crystal & case & functional & remark & harmonic wavenumber [cm-1] \\
\hline
OH-terminated α-cristobalite SiO$_2$(101) with 4.9 single Si-OH groups per nm² & band of the Si-O stretch of OH bonded to Mg and Si (one mode per cell) at the reacting site after the step Mg-O-H* + Hf(NMe2)4 → Mg-O-Hf(NMe2)3* + HNMe2 (earlier: MgCp2 binds at O-H and loses Cp as CpH, then H2O replaces the grafted group's Cp with OH, releasing CpH), cell area 1.6 nm² & DFT-PBEsol & such values missed their lab check in r2SCAN+rVV10; the product may have lower forms & 825 \\